Computed values

1. amorphous SiO₂ with 4.1 OH/nm², reaction O-H* + Ru(EtCp)2 → O-Ru(EtCp)* + EtCpH (Ru(EtCp)2 = bis(ethylcyclopentadienyl)ruthenium) at a full inhibitor layer of pivalic acid (bound by tBuCOOH + OH* → C5H9O2* + H2O; 2.8 per nm²), less one molecule per cell,, 1.45 nm² supercell, gas pressure 10 Pa: transition-state theory on ωB97M-V//r2SCAN+rVV10 (remark: not checked against measurements; one patch of a glass that a learned potential made; the separated products may be too high; the slab has a lower form; with estimated vibrations) Arrhenius activation energy for product desorption into the gas phase at 250 °C 1.09 eV, log10 k_des (k_des in s⁻¹) for the gaseous product at 250 °C 7.2